Computed values

Task: estimate the PBEsol result for the Σ51 (117)[1-10] symmetric tilt grain boundary in diamond-cubic Si (remark: from thin grains and few k-points, so it can be tenths of an eV off; may depend on the cell's size).
Answer: highest occupied level relative to the bulk valence band maximum -0.21 eV and lowest unoccupied level measured from the bulk CBM 0.08 eV